First-principles data

HSE03 predicts that Ba<sub>2</sub>AuP (110) (space group Fm-3m) (11.0 Å film) (remark: doubtful: it includes the strain energy of another functional's geometry) has a surface energy of 0.49 J/m2. r2SCAN+D3(BJ) gives Sc<sub>3</sub>As<sub>2</sub>S (10-10) (space group P-3m1) (6.5 Å film) a density of states within about 0.2 eV of the Fermi level of 0.895 states/eV per atom. BLYP predicts that Nb<sub>3</sub>W<sub>2</sub>Mo (space group P4/mmm) has a density of states within about 0.4 eV of the Fermi level of 0.692 states/eV per atom. DFT (r2SCAN) predicts that Zr<sub>2</sub>Ni<sub>2</sub>GeSb (110) (space group I-42d) (6.3 Å film) has a mean distance to the nearest neighbour of 2.500 Å, a distance between the film's outermost nuclei of 4.671 Å and a shortest distance between two atoms of 2.434 Å. optB88-vdW predicts that the (11-20) surface of CdSn2As2 (space group R-3m) (4.0 Å film) (remark: doubtful: it includes the strain energy of another functional's geometry) has a surface energy of 0.57 J/m2. DFT-PBEsol predicts that RhCo (space group P-3m1) has an elastic constant C13 of 137.4 GPa, an elastic constant C33 of 479.6 GPa, an elastic constant C44 of 116.6 GPa, a largest spin moment on one atom of 1.744 μB, a Poisson's ratio (Hill average) of 0.272 and a longitudinal speed of sound in a polycrystal of 6.335 km/s. DFT (r2SCAN) gives neutral Sn<sub>Co</sub> in TiFeCoSn (space group F-43m) (32-atom cell) a density of states within about 0.4 eV of the Fermi level of 0.545 states/eV per atom, a spin polarisation near the Fermi level of 8.56 %, a net spin moment of the cell of 13.15 μB and a largest spin moment on one atom of 1.499 μB. DFT-PBEsol predicts that neutral O<sub>i</sub> in HfZr<sub>3</sub>NbN<sub>5</sub> (space group R3m) (30-atom cell, from the pure elements) has a defect formation energy of -0.33 eV. rVV10 gives Pt<sub>2</sub>SSe<sub>2</sub>Te (space group Cm) an energy of formation of -0.35 eV/atom. DFT (r2SCAN) predicts that Bi<sub>Tc</sub> in SrTcO<sub>3</sub> (space group C2/m) (1 in 6) (remark: doubtful: two programs disagree under PBEsol) has a substitution energy of 3.42 eV. DFT (r2SCAN) gives Au<sub>Ni</sub> in CoNi<sub>2</sub>Al<sub>4</sub> (space group R-3m) (1 in 8) a substitution energy of 0.85 eV. DFT (r2SCAN) predicts that Ta<sub>2</sub>MoAl<sub>8</sub>Ni (space group P3m1) has a volume of 14.9 Å³/atom. PBEsol+D3(BJ) gives ZnGaBi (space group F-43m) (remark: doubtful: it includes the strain energy of another functional's geometry) an energy of formation of 0.11 eV/atom. HSEsol gives Y<sub>2</sub>RuNi (110) (space group Fm-3m) (9.5 Å film) (remark: doubtful) a density of states within about 0.2 eV of the Fermi level of 0.561 states/eV per atom. DFT (r2SCAN) gives neutral Cu<sub>i</sub> in NbCuSe<sub>2</sub> (space group P6<sub>3</sub>mc) (32-atom cell) a density of states within about 0.4 eV of the Fermi level of 0.240 states/eV per atom. PBEsol+DMFT gives neutral Vac<sub>V</sub> in VCuAl (space group I4mm) (27-atom cell) a largest lasting moment of a d shell in the paramagnet of 0.360 μB and a largest instantaneous moment of a d shell of 1.972 μB. BEEF-vdW predicts that K<sub>Ba</sub> in Ba<sub>3</sub>Nb<sub>4</sub>O<sub>12</sub> (space group Im-3m) (1 in 6) has a density of states within about 0.4 eV of the Fermi level of 0.167 states/eV per atom. DFT (LDA) gives BaCaAu<sub>2</sub>As<sub>2</sub> (space group P-3m1) (remark: doubtful: it includes the strain energy of another functional's geometry) an energy of formation of -0.95 eV/atom. DFT (r2SCAN) predicts that a neutral Sr vacancy (site 2 of 2) in Sr8Sb5Te (space group I-4) (28-atom cell, from the pure elements) has a defect formation energy of 3.90 eV. hybrid DFT (HSE06) gives Ca<sub>3</sub>Co<sub>4</sub>Ga<sub>2</sub> (010) (space group C2/m) (6.1 Å film) a net moment of 0.67 μB/atom. DFT-PBEsol predicts that Pb<sub>Sb</sub> in TiMn<sub>2</sub>Sb (space group Fm-3m) (1 in 8) has a density of states within about 0.4 eV of the Fermi level of 0.822 states/eV per atom, a spin polarisation near the Fermi level of -54.41 %, a net spin moment of the cell of 8.505 μB and a largest spin moment on one atom of 0.731 μB. hybrid DFT (HSE06) gives a (100) surface slab of Mg<sub>4</sub>CuZn (about 13 Å thick, with Cd for the outermost Mg) a calculated band gap of 0.00 eV. hybrid DFT (HSE06) gives MgZn<sub>2</sub>S<sub>3</sub> (space group P31m) a calculated widest gap near the Fermi level of 3.747 eV and a calculated gap between filled and empty levels of 3.747 eV. r2SCAN+D3(BJ) gives neutral V<sub>S</sub> (site 3 of 7) in ZrSn<sub>3</sub>S<sub>7</sub>Te (space group P3m1) (36-atom cell, from the pure elements) a defect formation energy of 1.86 eV. rVV10 predicts that Li<sub>2</sub>H<sub>8</sub>AsPC<sub>2</sub>O<sub>6</sub> (space group P2<sub>1</sub>) (remark: doubtful) has a hole mass (harmonic mean over directions) of 5.193 m_e. hybrid DFT (HSE06) gives Ni<sub>7</sub>Cu<sub>2</sub> (11-20) (space group P-31m) (4.3 Å film) (remark: doubtful: the cells may be in different spin or electronic states, so their differences needn't come from the stated change) a work function of 4.40 eV. HSEsol predicts that SrFeB (100) (space group P4/nmm) (3.7 Å film) has a calculated band gap of 0.00 eV. DFT (r2SCAN) gives PbO<sub>2</sub> (100) (space group Pnma) (16.3 Å film) a density of states within about 0.2 eV of the Fermi level of 0.101 states/eV per atom. r2SCAN+SOC gives the (11-20) surface of CaYPt4Sn2 (space group P-6m2) (9.0 Å film) a work function of 4.04 eV. DFT (r2SCAN) gives the (100) surface of Cu8In (space group I4/mmm) (7.8 Å film) a mean distance to the nearest neighbour of 2.451 Å, a distance between the film's outermost nuclei of 6.272 Å and a shortest distance between two atoms of 2.367 Å. DFT-PBEsol predicts that Mn2IrRh2PtGa2 (space group P-4m2) has a net moment of 1.11 μB/atom. r2SCAN+SOC gives Mg<sub>3</sub>Hf<sub>2</sub> (space group R-3m) (remark: doubtful: it includes the strain energy of another functional's geometry) an energy of formation of 0.03 eV/atom.